Calculated properties

The etch step (*NH)Si(CH3)3 + H2O(g) → *NH2 + Si(CH3)3(OH)(g) (H2O breaking the last Si-N back bond) on α-cristobalite SiO2(101) with 4.9 single silanols per nm² (1.63 nm² cell) was studied in r2SCAN+rVV10 (remark: not checked against measurements; a better way to the gas may need less), where its desorption energy E_des of the volatile product equals 0.67 eV.
The reaction O-H* + Ti(NMe2)4 → O-Ti(NMe2)3* + HNMe2 (first ligand exchange) on GaN(0001), with OH on three in four of the top Ga atoms and H2O on the rest (1.05 nm² cell) was studied in HSE06-D3(BJ)//r2SCAN+rVV10 (remark: not checked against measurements; other bonds change too; the polar slab has an unscreened field), where its net reaction energy including product desorption, from separated reactants to separated products equals -2.51 eV and its reaction energy excluding product desorption (separated reactants to adsorbed products) equals -1.39 eV.
Within HSE06, wurtzite ZnO alloyed with Co at 8.33% of the cation sites (zero pressure, one Zn44Co4O48 SQS) (remark: the same calculation in r2SCAN+rVV10 missed its lab check) is found to have an optical dielectric constant normal to the c-axis of 3.75 and an ε∞ (E ∥ c) of 3.80.
Within PBEsol on HSE06 geometries, F on O's site next to Hf on Al's site in alpha-Al2O3 [R-3c] (charge +1, spin 1/2, about C1 symmetry, nucleus: Al with 6 O at 1.81 to 1.99 Å, 3.55 Å from the atom with the most spin) (remark: the isotropic part lacks core polarization) is found to have an isotropic component of the aluminum-27 hyperfine interaction of 28.9 MHz and a ²⁷Al anisotropic hyperfine constant b (A∥ = a + 2b) of 1.36 MHz.
the reaction Ni(acac)2* → Ni(CH3C(O)CHC(CH2)O)(acac)* + H* on Ni/Si-terminated NiSi(111) precovered with 3.9 I per nm² (1.54 nm² cell, acac: acetylacetonate) was studied in RPBE//rev-vdW-DF2, where its Ea,app (from the gas-phase reactant) equals 3.21 eV.
A surface O atom (bonded to 3 Hf, and to Si of the adsorbate; 0.5 Å below the adsorbate-free surface's top heavy atom) beside intact adsorbed SiH2(NHtBu)2 on clean monoclinic HfO2(-111) slab (at a coverage of 0.76/nm²) was studied in r2SCAN on r2SCAN+rVV10 geometries (remark: at best metastable, as a reacted form is lower), where its Q_Bader of O (ground state) equals -1.49 e and its q_Bader(O) with the core hole (hole charge included) equals -0.91 e.
antimony diffusion along the Σ11 (113)[1-10] symmetric tilt grain boundary in face-centered cubic iridium was studied in PBEsol (remark: the same calculation in r2SCAN missed its lab check), where its energy of Sb in the substitutional position above its ground-state configuration there equals 0.00 eV and its energy of the Sb_Ir–V_Ir pair relative to the most stable Sb state there equals 0.70 eV.
a bilayer of GaSe-type In2SSe (S-In-In-Se from the bottom) on GaSe-type In2SSe (Se-In-In-S from the bottom) in AbbA AccA stacking (sites lettered from the bottom, anions in capitals) was studied in rev-vdW-DF2 (remark: not checked against measurements; sensitive to the choice of valence shells), where its energy difference from the AbbA BaaB stacking equals 92.22 meV per unit cell and its perpendicular distance between facing atomic planes of neighbouring layers equals 3.698 angstrom.
An unsupported Ø 1.04 nm nanowire with [110] axial orientation, made of TaC [#225] (longitudinal transport at 300 K, one 24-atom Ta12C12 unit per period) was studied in r2SCAN (remark: not checked against measurements; another spin state competes), where its ballistic conductance Gb equals 4.86 G₀, its Sharvin conductance per unit cross section GSh/A equals 0.445 ×10¹⁵ S/m², its (G_bal/A)/(G_bal/A)_bulk equals 0.415 and its conductivity normalised by its bulk value at the same constant τ equals 0.184.
S on Si's site next to Te on Si's site in diamond cubic Si [Fd-3m] (net spin 0 μB at charge +2 and 1 μB at charge +1) was studied in r2SCAN (remark: depends on the cell's size; such values missed their lab check), where its PL FWHM (0 K, electron capture, initial charge +2) equals 0.05 eV and its luminescence band width at 0 K for capture of a hole by the defect with charge +1 equals 0.06 eV.
Mg impurity at the fcc Rh Σ9 (221)[1-10] symmetric tilt GB (on Rh sites, solute coverage 2.31 atoms/nm²) was studied in PBEsol + Landauer transport (remark: the same calculation in r2SCAN missed its lab check on pure metals' clean boundaries; may not be converged), where its additional specific resistance due to the solute equals 0.111 fΩ m², its specific resistance equals 0.518 fΩ m², its average probability of electron reflection equals 53.8 % and its G/A (Landauer) equals 1.037 ×10¹⁵ S/m².
gaseous Cu(acac)2 (name: bis(acetylacetonato)copper) was studied in r2SCAN-D4//ωB97X-D3(BJ) (remark: not checked against measurements; this method's vertical and adiabatic electronic energies are in an impossible order, so at least one is poor), where its vertical ionization energy equals 7.52 eV.
The Al_Zr–Al_Zr complex in HfZrO4 [#7] (polar orthorhombic phase, Hf and Zr in alternate (001) planes, charge -1, spin 1/2, about C1 symmetry, nucleus: Al with 5 O at 1.86 to 2.20 Å, part of the defect, 2.74 Å from the atom with the most spin) was studied in PBEsol on HSE06 geometries (remark: this charge is never the stable one; the isotropic part lacks core polarization), where its isotropic component of the aluminum-27 hyperfine interaction equals -4.23 MHz and its ²⁷Al anisotropic hyperfine constant b (A∥ = a + 2b) equals 0.51 MHz.
Lu-doped polar orthorhombic ZrO2 (Pca2₁) with Lu on 6.25% of cation sites and charge-compensating vacancies on 1.56% of O sites (-2% biaxially strained (001) film, disorder represented by a single Zr30Lu2O63 SQS, concerted polarization flip, polar and spacer layers exchanging roles) was studied in HSE06 on r2SCAN+rVV10 geometries, where its computed energy gap (at the transition state) equals 5.15 eV.
Within LAK on r2SCAN geometries, a Zn atom (bonded to 4 O; 3.59 Å from the defect) at interstitial H (charge -1; as a hydroxyl; nearest metals Zn at 2.4 Å, Zn at 2.5 Å, Zn at 2.6 Å, Zn at 2.6 Å and Ga at 3.2 Å) in amorphous gallium zinc oxide with an atomic Ga:Zn ratio of 1:2 (remark: such values missed their lab check; a learned potential made the glass; metals trap two of the electrons, and in HSE06 such forms are almost never as stable as charge +1; includes a lasting rearrangement of the glass) is found to have a ⁶⁷Zn quadrupole coupling C_Q (eQV_zz/h) of -48.2 MHz.
An O atom (bonded to 1 In, 1 Ga and 2 Zn; 3.32 Å from the defect) at an O vacancy holding one H (charge +1; as H on metal; the missing O was bonded to 2 Ga and 1 Zn; nearest metals Ga at 1.8 Å, Ga at 1.9 Å, Zn at 2.2 Å, Ga at 2.9 Å and Zn at 3.4 Å) in amorphous In-Ga-Zn oxide (In:Ga:Zn = 1:3:2) was studied in LAK on r2SCAN geometries (remark: such values missed their lab check; a learned potential made the glass), where its electric quadrupole coupling constant C_Q of the O-17 nucleus equals 3.37 MHz.